Within PBE+D3(BJ), a 2D form of SnSeS (space group P1) (layer count 2) is found to have an average nearest-neighbour interatomic distance of 2.625 angstrom, a thickness d from the bottommost to the topmost atom of 9.193 angstrom and an avg. interlayer spacing of 5.949 angstrom.
Within GGA-PBE, a WRuO4(100) slab (space group Cmmm) (10.2 Å slab) is found to have an average nearest-neighbour interatomic distance of 1.934 angstrom, a slab thickness between the outermost nuclei of 9.824 angstrom and a shortest interatomic contact of 1.809 angstrom.